Computed values

Cs2BaTiSe5 (space group P2_1)
functional: PBE0
band gap by PBE0: 1.96 eV